Computed values

Task: estimate the HSE06 result for Sr₂LaSbO₆ in C2/m, No. 12.
Answer: mean distance from the La site to its 6 nearest neighbours 2.369 Å

Q: What does r²SCAN give for Li₂LaBiTe₄ in P2/m, No. 10?
A: The mean distance from the La site to its 6 nearest neighbours is 3.222 Å.

Q: What does r2SCAN+D3(BJ) give for La₂InSbTe₆ in Cm, No. 8?
A: The mean distance from the La site to its 6 nearest neighbours is 3.211 Å.

Q: What does r²SCAN give for Na₂LaInTe₄ in P2/m, No. 10?
A: The mean distance from the La site to its 6 nearest neighbours is 3.215 Å.

Q: What does HSE06 give for LaAlTa₂O₈ in P2/m, No. 10?
A: The mean distance from the La site to its 6 nearest neighbours is 2.368 Å.

Q: What does r²SCAN give for La₆SbAs₃Se₂ in C2, No. 5?
A: The mean distance from the La site to its 6 nearest neighbours is 3.116 Å.